Computed values

low-density a-InGaZnO₄ model with ρ = 5.24 g·cm⁻³, In atom (bonded to 6 O; 3.60 Å from the defect) at interstitial H (charge -1; as H on metal; nearest metals Ga at 1.6 Å, Zn at 1.8 Å, Ga at 3.0 Å, Zn at 3.2 Å and Ga at 3.3 Å) / r2SCAN (remark: such values missed their lab check, which had only other elements; a learned potential made the glass; usually not the lowest form at this charge; the sign means little, as η is near 1) / quadrupole coupling constant C_Q of ¹¹⁵In -144 MHz / electric-field-gradient (EFG) asymmetry η 0.99